Simulation summary

Formula, Space group, Theory, Cell volume per atom [Å^3/atom]
Cu3Ti, Fm-3m, DFT (LDA), 12